Calculated properties

Q: What does r2SCAN molecular dynamics give for the recoil ejection of Al from the surface of surface obtained by adding 3.6 O atoms per nm² to bare Al(111) (one trajectory following a 6.779 eV push of Al directly away from the surface along its normal, 6 Al-Al and 2 Al-O bonds holding it, 0.61 Å beneath the uppermost atom, 0.83 nm² cell at 0 K)?
A: The E⊥(Al) at t = 7.82 fs is 6.41 eV, the E⊥(Al) at t = 15.87 fs is 6.01 eV, the E⊥(Al) at t = 22.83 fs is 5.39 eV, the E⊥(Al) at t = 31.91 fs is 4.30 eV, the E⊥(Al) at t = 42.25 fs is 3.17 eV and the E⊥(Al) at t = 52.24 fs is 2.33 eV.